Computed values

* SrIn2S4 (strontium indium sulfide) (I422): DFT (PBEsol) Debye temperature ΘD from the average sound velocity 243.2 K
* KGaO2 (potassium metagallate) (I-42d): DFT (PBEsol) Debye temperature ΘD from the average sound velocity 366.7 K